DFT results

Crystal, Case, Method, Remark, Result
gaseous Zn(NMe2), -, PBE0-D3(BJ), -, electric dipole moment 0.40 D; E_HOMO -5.56 eV; calculated E_LUMO − E_HOMO 2.89 eV; zero-point vibrational energy (ZPVE) 210.8 kJ mol⁻¹; S⦵(298 K) 327 J/(mol K); harmonic frequency of the strongest IR band 2951 cm⁻¹
gaseous RuI3, 10 Pa in 100 Pa of N2, unimolecular rate theory on PBE0-D3(BJ), the same calculation in ωB97M-V missed its lab check on main-group rates; spin-orbit coupling is treated only roughly, "upper bound on the total one-step unimolecular decomposition rate constant, as log10(k/s⁻¹), at 100 °C -9.9; upper bound on the total one-step unimolecular decomposition rate constant, as log10(k/s⁻¹), at 200 °C -5.5; upper bound on the total one-step unimolecular decomposition rate constant, as log10(k/s⁻¹), at 300 °C -2.7; upper bound on the total one-step unimolecular decomposition rate constant, as log10(k/s⁻¹), at 400 °C -0.8; temperature at which the upper bound on the total single-step unimolecular decomposition rate constant reaches 0.01 s⁻¹ 335 °C"
reaction Ti(N(CH3)2)3(Cp)* → Ti(cyclo[CCHCHCHCH])(N(CH3)2)3* + H* on Si-terminated C54-TiSi2(111), -, RPBE//rev-vdW-DF2, "the surface itself rearranges; no saddle, as the path falls straight to the products", "Ea,app along the proposed path (gas-phase reactant as reference) 1.84 eV"
InGaZnO4 (R3m) with Zr on 6.25% of the In sites (7.7×10²⁰ cm⁻³), "crystal with Ga and Zn in separate layers, periodic array of neutral dopants, at the undoped r2SCAN lattice, no spin-orbit coupling", TASK on r²SCAN geometries, not checked against measurements, "zone-folding-corrected Fermi velocity ratio vF(doped)/vF(undoped band) 1; spectral weight of the unfolded band at the Fermi surface 98 %; zirconium admixture in the band at the Fermi energy 0.4 %; projection of the pristine host band onto the atom the dopant replaces, at the Fermi surface 1.7 %"